DFT results

- PbLa2Cu2O6 (I4/mmm): GGA-PBEsol formation energy from the elements -1.97 eV atom⁻¹
- cubic Al1 N4 Ti3 (Pm-3m): rSCAN (remark: doubtful: it includes the strain energy of another functional's geometry) formation energy from the elements -1.74 eV atom⁻¹
- monoclinic C3 Mo2 N4 Ti5 (Cm): GGA-PBE (remark: doubtful: it includes the strain energy of another functional's geometry) formation energy from the elements -1.11 eV atom⁻¹
- tetragonal O6 Pb2 Sn1 Ti1 (I4/m): r2SCAN+rVV10 (remark: doubtful: it includes the strain energy of another functional's geometry) formation energy from the elements -2.20 eV atom⁻¹
- ZnAl2O4 spinel (Fd-3m): GGA-PBE formation energy from the elements -2.63 eV atom⁻¹; vs experimental value: formation enthalpy -493.6 kcal/mol (gahnite, 298 K)
- orthorhombic Mg5 O7 Zn2 (Immm): rSCAN (remark: doubtful: it includes the strain energy of another functional's geometry) formation energy from the elements -2.64 eV atom⁻¹
- rhombohedral Fe2 Pt1 (R32): optB86b-vdW (remark: doubtful: it includes the strain energy of another functional's geometry) formation energy from the elements -0.02 eV atom⁻¹
- YSiGeTaO8 (I-4m2): DFT-LDA formation energy from the elements -3.01 eV atom⁻¹
- monoclinic La1 O6 Sb1 Ti2 (Cm): GGA-PBEsol formation energy from the elements -2.66 eV atom⁻¹
- Ca2ZnF6 (Immm): GGA-PBEsol formation energy from the elements -3.35 eV atom⁻¹
- orthorhombic Cr1 F5 Tl1 (Pmn21): PBE+U formation energy from the elements -2.58 eV atom⁻¹
- hexagonal C2 Si1 Sn1 (P63mc): GGA-PBEsol formation energy from the elements 0.41 eV atom⁻¹
- GeSb2S4 (I-4m2): DFT-LDA (remark: doubtful: it includes the strain energy of another functional's geometry) formation energy from the elements -0.28 eV atom⁻¹
- Ga5Al3As8 (P3m1), P3m1 order with 12% unlike pairs: r²SCAN (remark: doubtful: it includes the strain energy of another functional's geometry) formation energy from the elements -0.51 eV atom⁻¹
- monoclinic S1 Se2 Sn4 Te1 (Pm): r2SCAN+rVV10 (remark: doubtful: it includes the strain energy of another functional's geometry) formation energy from the elements -0.43 eV atom⁻¹
- trigonal C2 Hf1 Si1 (P3m1): PET-OMat-S (machine-learned potential) formation energy from the elements -0.08 eV atom⁻¹
- NiAs-type platinum monobismuthide (P63/mmc): GGA-PBEsol formation energy from the elements -0.26 eV atom⁻¹
- rhombohedral Al1 Mg1 O4 Sc1 (R3m): MACE-MPA-0+D3(BJ) (machine-learned potential) formation energy from the elements -3.02 eV atom⁻¹
- rhombohedral Al2 In1 N5 Sc2 (R-3m): GGA-PBEsol formation energy from the elements -1.28 eV atom⁻¹
- rhombohedral magnesium metagermanate (MgGeO3) (R32): r²SCAN (remark: doubtful: it includes the strain energy of another functional's geometry) formation energy from the elements -2.33 eV atom⁻¹; vs experimental value: MgGeO3 (phase not stated): formation enthalpy -2.5046 eV/atom (298 K)
- rhombohedral Pb3 Si1 (R3m): GGA-PBEsol formation energy from the elements 0.44 eV atom⁻¹
- orthorhombic Ir1 Sb1 Te1 (Pca21): GGA-PBEsol (remark: doubtful) formation energy from the elements -0.44 eV atom⁻¹
- Al3As2Sb (P3m1): SCAN formation energy from the elements -0.43 eV atom⁻¹
- hexagonal As1 Be1 In1 (P63/mmc): PET-MAD-S 1.6 (machine-learned potential) formation energy from the elements -0.01 eV atom⁻¹